{"formula": "Hf2Zr6CN7", "sg": "P-1", "case": "Sc substituting for Zr (site 3 of 3), 1 in 12", "xc": "r2SCAN", "a [angstrom]": 3.238, "b [angstrom]": 7.241, "c [angstrom]": 8.579, "average distance from the dopant site to its 6 nearest neighbors [angstrom]": 2.275, "relative change in volume per atom [%]": -0.371}
{"formula": "ScFe3", "sg": "R-3m", "case": "Al substituting for Fe (site 2 of 3), 11.1% Al", "xc": "r2SCAN", "a [angstrom]": 4.988, "c [angstrom]": 24.25, "average distance from the dopant site to its 6 nearest neighbors [angstrom]": 2.511, "relative change in volume per atom [%]": 1.996}
{"formula": "chalcopyrite CuAlSe2", "sg": "I-42d", "case": "In substituting for Cu, 1 in 10", "xc": "r2SCAN", "a [angstrom]": 5.678, "c [angstrom]": 11.10, "average distance from the dopant site to its 4 nearest neighbors [angstrom]": 2.928, "relative change in volume per atom [%]": 3.502}
{"formula": "orthorhombic Ca₃C₃Cl₂", "sg": "Cmcm, orthorhombic", "case": "Sc_Ca defect (8-fold site), substitution level 1/12", "xc": "r2SCAN", "a [angstrom]": 3.791, "b [angstrom]": 13.35, "c [angstrom]": 11.53, "average distance from the dopant site to its 8 nearest neighbors [angstrom]": 2.531, "relative change in volume per atom [%]": -1.386}
{"formula": "cubic ScTiIrNi", "sg": "F-43m, cubic", "case": "Pt_Ni defect, substitution level 1/8", "xc": "r2SCAN", "a [angstrom]": 6.254, "average distance from the dopant site to its 8 nearest neighbors [angstrom]": 2.753, "relative change in volume per atom [%]": 0.905}
{"formula": "rhombohedral Te₄O₉", "sg": "R-3, rhombohedral", "case": "Cd_Te defect (6-fold site), substitution level 1/8", "xc": "r2SCAN+D3(BJ)", "a [angstrom]": 9.479, "c [angstrom]": 13.92, "average distance from the dopant site to its 6 nearest neighbors [angstrom]": 2.245, "relative change in volume per atom [%]": -0.487}
{"formula": "BaZnTe2O7", "sg": "Ama2", "case": "Sb substituting for Te (6-fold site), 1 in 8", "xc": "r2SCAN", "a [angstrom]": 5.550, "b [angstrom]": 15.43, "c [angstrom]": 7.303, "average distance from the dopant site to its 6 nearest neighbors [angstrom]": 1.997, "relative change in volume per atom [%]": -0.290}
{"formula": "rhombohedral GaAl₃P₃Sb", "sg": "R3m, rhombohedral", "xc": "HSE06", "a [angstrom]": 7.984, "c [angstrom]": 9.767}
{"formula": "monoclinic HfZr₂TiC₂N₂", "sg": "C2/m, monoclinic", "xc": "r2SCAN", "a [angstrom]": 5.589, "b [angstrom]": 3.227, "c [angstrom]": 10.63, "mass density [g/cc]": 8.109, "⟨dNN⟩ [angstrom]": 2.256, "average nearest-neighbor distance around Ti (CN = 6) [angstrom]": 2.198}
{"formula": "Mg₂MnCl₆", "case": "S_Cl defect (next to 1 Mg and 2 Mn) in a sheet, substitution level 1/18", "xc": "r2SCAN", "a [angstrom]": 3.628, "b [angstrom]": 18.96, "z_max − z_min of the atomic positions [angstrom]": 2.819, "average distance from the dopant site to its 3 nearest neighbors [angstrom]": 2.400, "change in the in-plane area per atom [%]": -0.950}
{"formula": "V2AlC MAX phase", "sg": "P63/mmc", "case": "Ag substituting for Al, 1 in 8", "xc": "r2SCAN", "a [angstrom]": 2.891, "c [angstrom]": 13.21, "average distance from the dopant site to its 12 nearest neighbors [angstrom]": 2.838, "relative change in volume per atom [%]": 1.217}
{"formula": "rhombohedral La₆IrCoPt₂", "sg": "R3, rhombohedral", "xc": "r2SCAN", "a [angstrom]": 7.277, "c [angstrom]": 19.94}
{"formula": "GaAl3PSb3", "sg": "Amm2", "xc": "r2SCAN", "a [angstrom]": 4.233, "b [angstrom]": 8.478, "c [angstrom]": 11.97}
{"formula": "CdI2-type SiS₂", "sg": "P-3m1, trigonal", "case": "Se_S defect, x_Se = 5.56%", "xc": "HSE06+D3", "a [angstrom]": 3.268, "c [angstrom]": 5.989, "average distance from the dopant site to its 3 nearest neighbors [angstrom]": 2.407, "relative change in volume per atom [%]": 1.006}
{"formula": "trigonal Y₂Sc₃InN₆", "sg": "P3m1, trigonal", "xc": "r2SCAN", "a [angstrom]": 3.311, "c [angstrom]": 16.07}
{"formula": "monoclinic TaTe₄", "sg": "C2/c, monoclinic", "case": "Re_Ta defect, substitution level 1/6", "xc": "PBEsol", "a [angstrom]": 9.249, "b [angstrom]": 9.198, "c [angstrom]": 6.788, "average distance from the dopant site to its 8 nearest neighbors [angstrom]": 2.803, "relative change in volume per atom [%]": 0.421}
{"formula": "triclinic Sn₂Ge₂Si₃", "sg": "P1, triclinic", "xc": "r2SCAN", "a [angstrom]": 4.115, "b [angstrom]": 7.122, "c [angstrom]": 12.38}
{"formula": "kingstonite (Rh₃S₄)", "xc": "r2SCAN", "a [angstrom]": 10.41, "b [angstrom]": 10.81, "c [angstrom]": 6.264}
{"formula": "tetragonal Nb₄Sn₃", "sg": "I4/mmm, tetragonal", "xc": "r2SCAN", "a [angstrom]": 3.605, "c [angstrom]": 21.13}
{"formula": "orthorhombic BaMgTe₂O₇", "sg": "Ama2, orthorhombic", "case": "Bi_Te defect (4-fold site), substitution level 1/12", "xc": "HSE06", "a [angstrom]": 5.578, "b [angstrom]": 15.40, "c [angstrom]": 7.324, "average distance from the dopant site to its 4 nearest neighbors [angstrom]": 2.098, "relative change in volume per atom [%]": 0.590}
{"formula": "rhombohedral Cd₃Zn₅Se₄Te₄", "sg": "R3m, rhombohedral", "case": "Br_Se defect (site 2 of 4), x_Br = 8.33%", "xc": "r2SCAN", "a [angstrom]": 4.313, "c [angstrom]": 84.52, "average distance from the dopant site to its 4 nearest neighbors [angstrom]": 2.835, "relative change in volume per atom [%]": 1.586}
{"formula": "monoclinic Cu₂CdSnS₄", "sg": "C2, monoclinic", "xc": "HSE06", "a [angstrom]": 7.843, "b [angstrom]": 11.21, "c [angstrom]": 5.545, "mass density [g/cc]": 4.687, "⟨dNN⟩ [angstrom]": 2.374, "average nearest-neighbor distance around Cd (CN = 4) [angstrom]": 2.538, "observed": "Cu2CdSnS4 (tetragonal, I-42m): density = 4.75 g/cm³"}
{"formula": "monoclinic AsSBr", "sg": "P2₁/m, monoclinic", "xc": "HSE06+D3", "a [angstrom]": 6.308, "b [angstrom]": 3.710, "c [angstrom]": 6.719, "mass density [g/cc]": 3.947, "⟨dNN⟩ [angstrom]": 2.430, "average nearest-neighbor distance around S (CN = 3) [angstrom]": 2.432}
{"formula": "Y3Sn7", "sg": "Cmmm", "xc": "r2SCAN", "a [angstrom]": 4.381, "b [angstrom]": 26.83, "c [angstrom]": 4.434}